Computed values

Ba₃Cu₂Ag₄(010) (C2/m, #12) (Ba₃Cu₂Ag₄-terminated, with Ba₃Cu₂Ag₄ beneath) was studied in r²SCAN, where its work function equals 2.82 eV. Ho₃Co₂Ge₃(001) (Cmcm, #63) (Ho-terminated, with Co beneath) was studied in r²SCAN, where its work function equals 2.90 eV. The (100) surface of Ti4P3 (I-43d) (ending in half a plane of Ti over 2 P) was studied in r²SCAN, where its work function equals 4.17 eV. Within r²SCAN, the (011) surface of Fe3B4 (Immm) (ending in B over Fe) is found to have a work function of 5.21 eV. Within r²SCAN, the (100) surface of Ho3Al2 (P42/mnm) (ending in half a plane of Ho over 2 Al) is found to have a work function of 3.33 eV. The (010) surface of La5NiGa2 (Pbam) (ending in half a plane of LaNi over La) was studied in r²SCAN, where its work function equals 2.80 eV. YPt₂B(101̄0) (P6₂22, #180) (terminated by half a layer of YB, with 2 Pt beneath) was studied in r²SCAN, where its work function equals 4.07 eV. Within r²SCAN, Y₄In₂O(101) (I4/mmm, #139) (YO-terminated, with Y beneath) is found to have a work function of 2.47 eV.